Simulation summary

1. HfMn3Fe3SiGe5 (P2, monoclinic), +0.8% biaxial strain in the (100) plane: DFT (PBEsol) lattice constant a 4.934 Å, lattice constant b 8.023 Å, lattice constant c 5.000 Å, density 8.723 g/cm³, mean distance to the nearest neighbour 2.491 Å, shortest distance from Ge to its first shell of neighbours 2.454 Å